At the DFT-r2SCAN level, LiYSeS (space group R3m, No. 160) shows a m_e* of 0.49 m_e. According to r2SCAN+rVV10, Rb2PoCl4 (space group I4/mmm) has a m_e* of 0.92 m_e. At the r2SCAN+U level, Ca2VWO6 (space group P2_1/c, No. 14) shows a m_e* of 1.30 m_e. At the r2SCAN+U level, BiCr2TaO8 (space group Cmmm, No. 65) shows a m_e* of 0.63 m_e.